Simulation summary

r2SCAN on HSE06 geometries run on ZB gallium arsenide, Irᵢ, charge +2, spin 1/2, about Cs symmetry, nucleus: As with 4 Ga at 2.45 to 2.46 Å, 6.16 Å from the atom with the most spin, mean of 2 alike (remark: the isotropic part lacks core polarization; in a test radical the isotropic part was over 25% off the all-electron value) finished: isotropic part of the ⁷⁵As hyperfine interaction = 43.0 MHz, b(⁷⁵As) (anisotropic hf term, A∥ = a + 2b) = 6.36 MHz